First-principles data

TiTa3N4 (#221) by DFT-r2SCAN → computed band gap with SOC 0.00 eV
Mg4Au3Bi (#166) by DFT-r2SCAN → computed band gap with SOC 0.00 eV
RhPtIn2 (P4/mmm) by DFT-r2SCAN → computed band gap with SOC 0.00 eV
PdPt2Te4 (#12) by DFT-HSE06 → computed band gap with SOC 0.00 eV